Calculated properties

HSE06 (partly with r²SCAN force constants) + T-matrix and Boltzmann transport gives interstitial Mg in zinc-blende AlP in F-43m (charge +2, no free-carrier scattering, 1e20 defects/cm³, 300 K, relaxation-time approximation) (remark: the same calculation in r2SCAN missed its lab check on dopants that give free carriers; the defect's scattering is probably a little low) a phonon frequency at 50% cumulative lattice thermal conductivity of 2.3 THz and a phonon MFP Λ at κ_cum/κL = 50% of 430 nm.
HSE06 (partly with r²SCAN force constants) + T-matrix and Boltzmann transport predicts that substitutional tungsten in cubic diamond (C) (charge +2, W relaxed off the site, no free-carrier scattering, 1e20 defects/cm³, 300 K, relaxation-time approximation) (remark: the same calculation in r2SCAN missed its lab check on dopants that give free carriers; from a small supercell, whose images affect the defect strongly) has a phonon frequency at 50% cumulative lattice thermal conductivity of 12 THz and a phonon MFP Λ at κ_cum/κL = 50% of 100 nm.
r²SCAN + T-matrix and Boltzmann transport predicts that the zinc interstitial in MgO in Fm-3m (neutral, 1e20 defects/cm³, 300 K, relaxation-time approximation) (remark: this method missed its lab check) has a phonon frequency at 50% cumulative lattice thermal conductivity of 5.8 THz and a phonon MFP Λ at κ_cum/κL = 50% of 18 nm.
HSE06 (partly with r²SCAN force constants) + T-matrix and Boltzmann transport gives an antimony atom occupying a zinc lattice site in GaInO4Zn in R3m (ordered model, charge +1, no free-carrier scattering, 1e20 defects/cm³, 300 K, relaxation-time approximation) (remark: the same calculation in r2SCAN missed its lab check on dopants that give free carriers; the defect's scattering is probably a little low; the real, disordered material conducts heat much less well) a phonon frequency at 50% cumulative lattice thermal conductivity of 2.5 THz.